Computed values

compound & space group & method & result \\
\hline
Sr$_{3}$Cu$_{6}$Ga$_{5}$ & Immm & r2SCAN & volume-normalised absorption cross-section of a small spherical particle in water over 400–700 nm 25 μm²/μm³; volume-normalised absorption cross-section of a small spherical particle in water over 700–1350 nm 5.2 μm²/μm³ \\
BaYCuFeO5 & P4mm & r2SCAN+U shifted to the HSE06 gap & absorption threshold for vertical transitions at α = 1 μm⁻¹ 3.32 eV; calculated optical absorption onset relative to E$_{g}$ 0.60 eV; absorption threshold for vertical transitions at α = 10 μm⁻¹ 3.35 eV; direct absorption coefficient at 589 nm 0.00 per μm; theoretical maximum power conversion efficiency of a 0.5 μm thick solar cell from direct absorption 1.7 % \\
BaCa2La & R3m & r2SCAN & Re(ε) at 633 nm -6.6; Im(ε) at 633 nm 15 \\
Ti$_{4}$TaAl$_{3}$ & P4/mmm & r2SCAN & elastic constant C$_{11}$ 179 GPa; elastic constant C$_{12}$ 76.2 GPa; elastic constant C$_{13}$ 119 GPa; elastic constant C$_{33}$ 136 GPa; elastic constant C$_{44}$ 116 GPa; elastic constant C$_{66}$ 102 GPa \\